GaSb (space group F-43m) doped with 5.5×10²⁰ cm⁻³ Be occupying 3.12% of the Ga sublattice, periodically arranged neutral impurities, cell dimensions from r2SCAN+rVV10 for the undoped crystal, no spin-orbit interaction | DFT-r2SCAN (remark: not checked against measurements) | rms hole–impurity matrix element times supercell volume at momentum transfer 0.52 Å⁻¹, 0.30 eV from the band edge: 24 eV Å³
crystalline ZnTe (F-43m) containing 6.25 N_Te impurities per hundred Te sites (1.1×10²¹ cm⁻³), periodically arranged neutral impurities, cell dimensions from r2SCAN+rVV10 for the undoped crystal, no spin-orbit interaction | LAK on r2SCAN geometries (remark: not checked against measurements) | rms hole–impurity matrix element times supercell volume at momentum transfer 0.73 Å⁻¹, 0.23 eV from the band edge: 74 eV Å³
crystalline GaSb (F-43m) containing 6.25 Mg_Ga impurities per hundred Ga sites (1.1×10²¹ cm⁻³), periodically arranged neutral impurities, cell dimensions from r2SCAN+rVV10 for the undoped crystal, no spin-orbit interaction | DFT-r2SCAN (remark: not checked against measurements) | rms hole–impurity matrix element times supercell volume at momentum transfer 0.73 Å⁻¹, 0.32 eV from the band edge: 63 eV Å³